DFT results

Q: What does r2SCAN meta-GGA give for InAlTe2 (I4/mcm) (started as C2/c)?
A: The E_form is -0.47 eV per atom.

Task: estimate the DFT (PBEsol) result for tetragonal Pb4SbAsBr2 (I-4m2).
Answer: E_form -0.34 eV per atom